* bare Mo(110), surface Mo atom (bonded to 10 Mo, and to 2 Cl of the adsorbate; 0.1 Å above the adsorbate-free surface's top heavy atom) beside reacted SiCl2 (split into Si (on Mo) and 2 × Cl (on Mo)), coverage 0.89 per nm²: r2SCAN ΔSCF on r2SCAN+rVV10 geometries (remark: its lab check passed, but had no case like this; other products may be lower) BE(Mo 3d5/2) relative to the Fermi edge with single-line experimental calibration 227.82 eV, Mo 3d5/2 CLS relative to the substrate component -0.08 eV, initial-state Mo 3d5/2 chemical shift referenced to the substrate signal 0.14 eV, core-hole screening contribution to the Mo 3d5/2 BE shift relative to the substrate signal -0.22 eV